Simulation summary

[r²SCAN] trigonal ordered Sn1.25Si0.75Pb (#156), pressurized to 1 GPa: cell length a = 4.474 Å, c = 22.39 Å, density ρ = 6.447 g/cm³, average nearest-neighbor distance = 2.700 Å, shortest center-to-vertex distance in the Pb coordination polyhedron = 2.695 Å, distance from Pb to its farthest first-shell neighbor = 2.977 Å
[r²SCAN] trigonal BaPd2Sb2Zr (#164), -3% (0001) biaxial strain: cell length a = 4.444 Å, c = 8.497 Å, density ρ = 7.827 g/cm³, average nearest-neighbor distance = 2.820 Å, shortest center-to-vertex distance in the Sb coordination polyhedron = 2.647 Å, distance from Sb to its farthest first-shell neighbor = 3.482 Å
[r²SCAN] tetragonal ordered Hf0.25Zr0.25Ti0.5PdCuAl (#121): cell length a = 6.199 Å, c = 12.46 Å, density ρ = 8.003 g/cm³, average nearest-neighbor distance = 2.653 Å
[r²SCAN] orthorhombic GaPt3Y4 (#25): cell length a = 3.817 Å, b-axis lattice constant = 4.413 Å, c = 10.68 Å, density ρ = 9.326 g/cm³, average nearest-neighbor distance = 2.868 Å, shortest center-to-vertex distance in the Ga coordination polyhedron = 2.755 Å
[r²SCAN] rhombohedral BaCa2CdInZn2 (#160): cell length a = 4.788 Å, c = 31.68 Å, density ρ = 4.558 g/cm³, average nearest-neighbor distance = 3.017 Å
[r²SCAN] Nb5Ni (Cmmm), +2% uniaxial strain along [001]: cell length a = 4.542 Å, b-axis lattice constant = 13.21 Å, c = 3.365 Å, density ρ = 8.606 g/cm³, average nearest-neighbor distance = 2.726 Å, shortest center-to-vertex distance in the Nb coordination polyhedron = 2.725 Å
[HSE] tetragonal Cs2F5KOZr (#107): cell length a = 6.607 Å, c = 9.422 Å, density ρ = 4.095 g/cm³, average nearest-neighbor distance = 2.332 Å
[r²SCAN] tetragonal CrO6Sn2 (#136), -1.6% [110] uniaxial strain: cell length a = 4.603 Å, c = 9.454 Å, density ρ = 6.390 g/cm³, average nearest-neighbor distance = 1.942 Å, shortest center-to-vertex distance in the O coordination polyhedron = 1.882 Å, distance from O to its farthest first-shell neighbor = 2.096 Å